{"compound": "rhombohedral HfSc4N4", "space_group": "R-3m", "method": "r²SCAN+rVV10", "elongation of the equilibrium shape": 1, "flatness of the equilibrium shape": 1.15, "share of the equilibrium shape on its main form of face [%]": 77.1, "mean surface energy of the equilibrium shape [J/m²]": 1.67, "formation energy of a 5 nm particle [eV per atom]": -1.787}
{"compound": "Ba2ZnS3", "space_group": "Pnma", "method": "r²SCAN+rVV10", "elongation of the equilibrium shape": 1.34, "flatness of the equilibrium shape": 1.02, "share of the equilibrium shape on its main form of face [%]": 45, "mean surface energy of the equilibrium shape [J/m²]": 0.62, "formation energy of a 5 nm particle [eV per atom]": -1.846, "sphericity of the equilibrium shape": 0.896}
{"compound": "Zr8C4O3", "space_group": "C2/m", "method": "r²SCAN", "elongation of the equilibrium shape": 1.07, "flatness of the equilibrium shape": 1.03, "mean surface energy of the equilibrium shape [J/m²]": 1.714, "formation energy of a 5 nm particle [eV per atom]": -1.514, "sphericity of the equilibrium shape": 0.85}
{"compound": "rhombohedral SnInO2", "space_group": "R-3m", "method": "r²SCAN", "remark": "with most of the surface rearranged", "elongation of the equilibrium shape": 1.01, "flatness of the equilibrium shape": 1, "share of the equilibrium shape on its main form of face [%]": 87, "mean surface energy of the equilibrium shape [J/m²]": 0.508, "formation energy of a 5 nm particle [eV per atom]": -1.330, "sphericity of the equilibrium shape": 0.85}